hexagonal zinc sulfide (-3% isotropic strain within the (0001) plane) was studied in Stillinger-Weber (force field), where its energy relative to the unstrained structure equals 17.61 meV per atom and its ⟨σ<sub>∥</sub>⟩ (tension positive) equals -5.861 GPa. BaAlGeH [P3m1] (-0.8% uniaxial strain along [0001]) was studied in SevenNet-0 (machine-learned potential), where its energy relative to the unstrained structure equals 0.148 meV per atom and its σ<sub>uniaxial</sub> (tensile > 0) equals -0.271 GPa. 2H-tin disulfide (+1% isotropic strain within the (0001) plane) was studied in PET-OMat-S+D3(BJ) (machine-learned potential), where its energy relative to the unstrained structure equals 1.915 meV per atom and its ⟨σ<sub>∥</sub>⟩ (tension positive) equals 1.283 GPa. Within GFN1-xTB (tight binding), ordered Sn<sub>0.25</sub>Si<sub>0.75</sub> [P-4m2] (+0.75% isotropic strain within the (001) plane) is found to have an energy relative to the unstrained structure of 0.793 meV per atom and a ⟨σ<sub>∥</sub>⟩ (tension positive) of 0.723 GPa. Within SCC-DFTB (tight binding), 3C-silver (-0.75% isotropic strain within the (001) plane) (remark: doubtful: the k-mesh, or the interpolation on it, may be too coarse) is found to have an energy relative to the unstrained structure of -0.350 meV per atom and a ⟨σ<sub>∥</sub>⟩ (tension positive) of 0.074 GPa. CsCl-type RuV (+1.8% shear deformation between [001] and [110]) was studied in PET-OMat-S (machine-learned potential), where its energy relative to the unstrained structure equals 1.264 meV per atom and its shearing stress (τ) equals 1.660 GPa. Within PBE+D4, hawleyite (cadmium sulfide) (+1.2% strain applied along the [111] axis) is found to have an energy relative to the unstrained structure of 0.733 meV per atom and a σ<sub>uniaxial</sub> (tensile > 0) of 0.777 GPa. GaBNP [P3m1] (+2.4% isotropic strain within the (0001) plane) was studied in MACE-MPA-0+D3(BJ) (machine-learned potential), where its energy relative to the unstrained structure equals 10.44 meV per atom and its ⟨σ<sub>∥</sub>⟩ (tension positive) equals 5.738 GPa. ZnMg<sub>2</sub>O<sub>3</sub> [I4/mmm] (+2.25% isotropic strain within the (001) plane) was studied in rigid-ion Morse (force field), where its energy relative to the unstrained structure equals 8.788 meV per atom and its ⟨σ<sub>∥</sub>⟩ (tension positive) equals 6.287 GPa. zinc-blende beryllium sulfide (+0.5% strain applied along the [110] axis) was studied in PET-OMAD-S (machine-learned potential), where its energy relative to the unstrained structure equals 0.156 meV per atom and its σ<sub>uniaxial</sub> (tensile > 0) equals 0.750 GPa. Within DFT-PBE, magnesium germanium nitride (MgGeN<sub>2</sub>) [R3m] (+0.75% isotropic strain within the (0001) plane) is found to have an energy relative to the unstrained structure of 1.261 meV per atom and a ⟨σ<sub>∥</sub>⟩ (tension positive) of 2.255 GPa. wurtzite ZnO [P63mc] (-0.8% biaxial strain in the (0001) plane) was studied in PET-MAD-S 1.6 (machine-learned potential), where its energy relative to the unstrained structure equals 1.062 meV per atom and its ⟨σ<sub>∥</sub>⟩ (tension positive) equals -1.813 GPa.